Q: What does LDA give for a substitutional indium impurity at the germanium site (In_Ge) (3-fold site) in rhombohedral ZrGe2N4 (#160) (substitution level 1/8) (remark: doubtful)?
A: The net spin magnetization integrated over the cell is 0.415 Bohr magnetons and the maximum local spin moment is 0.017 Bohr magnetons.

Q: What does r²SCAN give for a neutral Cl vacancy in a sheet of CaPb2O2Cl2 (35-atom cell)?
A: The net spin magnetization integrated over the cell is 1 Bohr magnetons and the maximum local spin moment is 0.090 Bohr magnetons.

Q: What does r2SCAN+rVV10 give for Sb substituting for Te in Li2BaSiTe4 (I-42m) (1 in 16)?
A: The net spin magnetization integrated over the cell is 1 Bohr magnetons and the maximum local spin moment is 0.258 Bohr magnetons.

Q: What does r²SCAN give for a substitutional iron impurity at the magnesium site (Fe_Mg) in geikielite (magnesium titanate) (#148) (substitution level 1/8)?
A: The net spin magnetization integrated over the cell is 4 Bohr magnetons and the maximum local spin moment is 3.565 Bohr magnetons.